DFT results

Crystal & Case & Theory & Mean bond length of Zr (inside a domain) [Å] & Mean bond length of Zr (at the wall) [Å] & Mean bond length of Zr (at the moving wall's transition state) [Å] \\
\hline
180° (100) wall between ferroelectric domains of Pca21 orthorhombic ZrO2 & with the tetragonal pattern kept and the polar layers in register, strained across the polar axis by 0% along a and +1.5% along b & r²SCAN+rVV10 & 2.167 & 2.164 & 2.176 \\